Crystal  System  Functional  Remark  Result
180° domain wall on (010) in polar orthorhombic (Pca21) HfO2  with the tetragonal pattern reversed and the polar layers shifted by half a cell, strained across the polar axis by 0% along a and -1.5% along b  r2SCAN+rVV10  not checked against measurements; the cell's two walls differ  DW energy 298.1 mJ/m²; barrier for the whole wall to move one step, with oxygen staying in its cation tetrahedron 612.8 mJ/m²; threshold field E_th for barrierless rigid DW displacement at 0 K, O ions remaining in their cation tetrahedra 49 MV/cm
180° domain wall on (100) in polar orthorhombic (Pca21) Hf0.5Zr0.5O2  with the tetragonal pattern reversed and the polar layers in register, cations ordered in planes that alternate along c  r2SCAN+rVV10  not checked against measurements  DW energy 249.7 mJ/m²; barrier for the whole domain wall to move one step, with oxygen crossing the cation plane 35.6 mJ/m²; field that removes the barrier for the whole wall to move at 0 K (with oxygen crossing the cation plane) 2.4 MV/cm; polarization step across the DW, with oxygen crossing the cation plane 134.4 μC/cm2; expansion across the domain wall -6 pm
the 180° domain wall on (010) in polar orthorhombic (Pca21) ZrO2  with the tetragonal pattern kept and the polar layers shifted by half a cell, at -1% biaxial strain across the polar axis  r2SCAN+rVV10  not checked against measurements  DW energy 297.4 mJ/m²; barrier for the whole wall to move one step, with oxygen staying in its cation tetrahedron 39.2 mJ/m²; threshold field E_th for barrierless rigid DW displacement at 0 K, O ions remaining in their cation tetrahedra 2.5 MV/cm; polarisation jump ΔP across the wall, oxygen not leaving its cation tetrahedron 114.3 μC/cm2; expansion across the domain wall 8 pm